DFT results

Q: What does B2GP-PLYP-D3(BJ)//ωB97X-D3(BJ) give for ion-pair production in the gas phase (e + CF₃CH₂OCF₂CHF₂ → CHF₂CF₂OCH₂⁺ + CF₃⁻ + e) (parent molecule: 1,1,2,2-tetrafluoroethyl 2,2,2-trifluoroethyl ether) (remark: not checked against measurements)?
A: The 0 K thermochemical threshold energy is 10.13 eV.

Q: What does B2GP-PLYP-D3(BJ)//ωB97X-D3(BJ) give for the gas-phase dissociative ionization e⁻ + SbH2(OMe) → SbH(OMe)⁺ + H + 2 e⁻ (remark: not checked against measurements)?
A: The 0 K thermochemical threshold energy is 10.28 eV.

Q: What does B2GP-PLYP-D3(BJ)//ωB97X-D3(BJ) give for the gas-phase dissociative ionization e⁻ + WO2Me → WO2⁺ + CH3 + 2 e⁻ (remark: not checked against measurements)?
A: The 0 K thermochemical threshold energy is 11.98 eV.

Task: estimate the ωB97M-V//ωB97X-D3(BJ) result for the gas-phase dissociative ionization e⁻ + Zn(iBu) → Zn⁺ + iBu + 2 e⁻ (remark: not checked against measurements).
Answer: 0 K thermochemical threshold energy 9.94 eV

Task: estimate the r2SCAN-D4//ωB97X-D3(BJ) result for the reaction RhH₃(g) + e⁻ → RhH₂(g) + H⁻(g) (remark: not checked against measurements).
Answer: 0 K thermochemical threshold energy 2.25 eV

Q: What does PBE0-D3(BJ)//ωB97X-D3(BJ) give for the gas-phase dissociative ionization e⁻ + Rh(acac)(C2H4)2 → Rh(C2H4)2⁺ + acac + 2 e⁻ (acac: acetylacetonato) (remark: not checked against measurements; a ground state's spin is unsure)?
A: The 0 K thermochemical threshold energy is 10.50 eV.

Q: What does ωB97M-V//ωB97X-D3(BJ) give for Cl-atom loss on electron ionization of gaseous GeCl₃(OSiH₃) (products: GeCl₂(OSiH₃)⁺ + Cl + 2 e⁻) (remark: not checked against measurements)?
A: The 0 K thermochemical threshold energy is 11.97 eV.

Q: What does B2GP-PLYP-D3(BJ)//ωB97X-D3(BJ) give for the gas-phase dissociative ionization e⁻ + GeCl2(OMe) → GeCl2⁺ + OCH3 + 2 e⁻ (remark: not checked against measurements)?
A: The 0 K thermochemical threshold energy is 11.83 eV.

Task: estimate the PBE0-D3(BJ)//ωB97X-D3(BJ) result for H-atom loss on electron ionization of gaseous CoHF₂ (products: CoF₂⁺ + H + 2 e⁻) (remark: not checked against measurements).
Answer: 0 K thermochemical threshold energy 12.19 eV

Q: What does ωB97M-V//ωB97X-D3(BJ) give for the gas-phase dissociative electron attachment e⁻ + InMe2(SiCl3) → InMe2⁻ + SiCl3 (remark: not checked against measurements)?
A: The 0 K thermochemical threshold energy is 1.64 eV.

Task: estimate the r2SCAN-D4//ωB97X-D3(BJ) result for the electron-induced dipolar dissociation of gaseous Zr(O)H into O⁻ and ZrH⁺ (remark: not checked against measurements).
Answer: 0 K thermochemical threshold energy 13.19 eV

Q: What does B2GP-PLYP-D3(BJ)//ωB97X-D3(BJ) give for I-atom loss on electron ionization of gaseous ScI₂(OH) (products: ScI(OH)⁺ + I + 2 e⁻) (remark: not checked against measurements)?
A: The 0 K thermochemical threshold energy is 10.36 eV.

Q: What does r2SCAN-D4//ωB97X-D3(BJ) give for F-atom loss on electron ionization of gaseous RuF₂Cl₂ (products: RuFCl₂⁺ + F + 2 e⁻) (remark: not checked against measurements; a ground state's spin is unsure)?
A: The 0 K thermochemical threshold energy is 12.98 eV.

Q: What does B2GP-PLYP-D3(BJ)//ωB97X-D3(BJ) give for H-atom loss on electron ionization of gaseous SiHI₂ (products: SiI₂⁺ + H + 2 e⁻) (remark: not checked against measurements)?
A: The 0 K thermochemical threshold energy is 10.67 eV.

Task: estimate the r2SCAN-D4//ωB97X-D3(BJ) result for the gas-phase dissociative electron attachment e⁻ + Si(OMe)3(OiPr) → Si(OMe)3⁻ + OiPr (remark: not checked against measurements).
Answer: 0 K thermochemical threshold energy 3.83 eV

Q: What does ωB97M-V//ωB97X-D3(BJ) give for the gas-phase dissociative ionization e⁻ + Ti(NMe2)2 → Ti(NMe2)⁺ + NMe2 + 2 e⁻ (remark: not checked against measurements)?
A: The 0 K thermochemical threshold energy is 9.26 eV.

Q: What does ωB97M-V//ωB97X-D3(BJ) give for H-atom loss on electron ionization of gaseous SiH₃Cl (products: SiH₂Cl⁺ + H + 2 e⁻) (remark: not checked against measurements)?
A: The 0 K thermochemical threshold energy is 11.66 eV.

Task: estimate the ωB97M-V//ωB97X-D3(BJ) result for the appearance of O⁺ from gaseous IrO₂I₂ under electron impact (co-products: IrOI₂ + 2 e⁻) (remark: not checked against measurements).
Answer: 0 K thermochemical threshold energy 17.02 eV

Task: estimate the PBE0-D3(BJ)//ωB97X-D3(BJ) result for the appearance of Cl⁺ from gaseous RhCl₃ under electron impact (co-products: RhCl₂ + 2 e⁻) (remark: not checked against measurements; a ground state's spin is unsure).
Answer: 0 K thermochemical threshold energy 14.98 eV

Q: What does r2SCAN-D4//ωB97X-D3(BJ) give for the gas-phase ion-pair formation e⁻ + InMe(iPr) → In(iPr)⁺ + CH3⁻ + e⁻ (remark: not checked against measurements)?
A: The 0 K thermochemical threshold energy is 7.73 eV.

Task: estimate the ωB97M-V//ωB97X-D3(BJ) result for the polar dissociation of an isolated Co(CO)(NO)(PF₃) molecule to Co(NO)(PF₃)⁻ and CO⁺ by electron impact (remark: not checked against measurements; spin-contaminated).
Answer: 0 K thermochemical threshold energy 13.91 eV

Task: estimate the ωB97M-V//ωB97X-D3(BJ) result for the electron-induced dipolar dissociation of gaseous BF(NH₂)₂ into F⁻ and B(NH₂)₂⁺ (remark: not checked against measurements).
Answer: 0 K thermochemical threshold energy 9.59 eV

Task: estimate the B2GP-PLYP-D3(BJ)//ωB97X-D3(BJ) result for the gas-phase dissociative electron attachment e⁻ + BCl(NMe2) → B(NMe2) + Cl⁻ (remark: not checked against measurements).
Answer: 0 K thermochemical threshold energy 0.28 eV

Q: What does r2SCAN-D4//ωB97X-D3(BJ) give for the gas-phase dissociative ionization e⁻ + Zn(NMe2)2 → Zn(NMe2) + NMe2⁺ + 2 e⁻ (remark: not checked against measurements; a ground state's spin is unsure; the ion is taken intact, though it has a lower isomer)?
A: The 0 K thermochemical threshold energy is 11.34 eV.